Simulation summary

- tantalum(IV) carbide (Fm-3m), randomly distributed substitutional W on Ta sites, 24% of Ta sites, equivalent to 12.0 per 100 total lattice sites: PBEsol typical d_NN(W–W) 2.96 Å, typical interatomic distance from tungsten to the closest tantalum atom 3.02 Å, typical interatomic distance from tungsten to the closest carbon atom 2.14 Å, typical d_NN(Ta–Ta) 3.10 Å, typical interatomic distance from tantalum to the closest carbon atom 2.19 Å, typical d_NN(C–C) 3.09 Å
- WC (P-6m2), randomly placed W vacancies, 11.8 per 100 lattice sites, or 24% of the W sites: PBEsol (remark: some light atoms bonded to each other; not fully relaxed) typical d_NN(W–W) 2.79 Å, typical interatomic distance from tungsten to the closest carbon atom 2.08 Å, typical d_NN(C–C) 2.64 Å